Calculated properties

HSE06-D3(BJ)//r²SCAN+rVV10 run on amorphous Si3N4 with surface concentrations [F] = 4.3 nm⁻² and [NH] = 4.3 nm⁻², etch step (*N)2SiF2 + HCl(g) → (*N)SiClF2 + *NH (HCl breaking the Si-N back bond; once the site has reacted with 1 HF), Si site, starting coordination 2 F (1.58, 1.58 Å) + 2 N (1.72, 1.74 Å), rupture of the 1.72 Å bond, lateral cell area 1.16 nm² (remark: not checked against measurements; its edge-sharing tetrahedra may be unusually reactive; one patch of a glass that a learned potential made; one site of one small amorphous model; the surface is metastable, as it has a lower form) finished: energy of the product state with respect to the non-interacting reactants = -0.27 eV
ωB97M-V/C-PCM//B3LYP-D4 run on reaction HF + Si(NH2)(OSiH3)2(NHSiH3) → SiH3(NH2) + SiF(NH2)(OSiH3)2 in aqueous solution, non-ionized species at 1 mol·L⁻¹ in pure water, solvent not modeled explicitly (remark: checked against only a few measurements) finished: change in Gibbs energy on reaction at 25 °C = -73.5 kJ mol⁻¹
r²SCAN+rVV10 run on bilayer of H-WSTe (S-W-Te from the bottom) on WSe2 sliding from AbA BcB to AbA CaC stacking, stacking order: bottom → top, anions: uppercase, in-plane lattices: strained to match (remark: not checked against measurements) finished: lattice constant a = 3.326 Å, equi-biaxial in-plane strain ε_∥ in WSe2 = 0.68 %, biaxial strain of the H-WSTe (S-W-Te from the bottom) layer = -0.72 %, magnitude of the electrostatic potential step across a lone H-WSTe layer on this lattice = 1.475 V, change in the electrostatic potential discontinuity, top-side minus bottom-side vacuum = 128.0 mV, switchable P_2D (half the absolute change in vertical dipole per area) = 0.567 pC/m
ωB97M-V//ωB97X-D3(BJ) run on the gas-phase dissociation Et2S2⁺ → CH3CH2SS + C2H5⁺, parent molecule: diethyl disulfide (remark: not checked against measurements) finished: energy of dissociation at 0 K = 2.65 eV
HSE06 hybrid DFT run on rhombohedral barium titanium oxide, arsenic in an interstitial position, each chemical potential set to the energy per atom of the pure element (remark: a lower state may be missing; not checked against measurements) finished: formation energy with the Fermi level at midgap = 4.11 eV, lowest-formation-energy charge state at midgap = 3 e, energy of formation for net charge +3 with the electron chemical potential at the VBM = -2.32 eV, energy of formation for net charge +1 with the electron chemical potential at the VBM = 4.15 eV, energy of formation for net charge -1 with the electron chemical potential at the VBM = 10.90 eV
RPBE run on face-centered cubic cobalt, vacancy (remark: this method missed its lab check) finished: Ω_rel = -3.4 Å^3, biaxial strain coefficient of the formation energy, (111) plane, tensile strain positive = 58 meV/%, dE_f/dε (uniaxial stress ∥ [100], tensile ε > 0) = 11 meV/%
ωB97X-D3(BJ) run on gaseous PbBr2⁺, doublet, cation of: lead dibromide finished: zero-point vibrational energy = 0.033 eV
r²SCAN+rVV10//rev-vdW-DF2 run on the reaction WOCl4* → WCl4* + O* on W(110) (remark: the same calculation in rev-vdW-DF2 missed its lab check; it probably has a faster way to split) finished: activation energy (E_a) relative to the adsorbed reactant state = 0.22 eV, apparent activation energy relative to the gas-phase reactant = -5.10 eV